Computed values

r2SCAN meta-GGA predicts that the hexagonal Ru$_3$Co(0001) surface (No. 194) has a WF of 4.99 eV.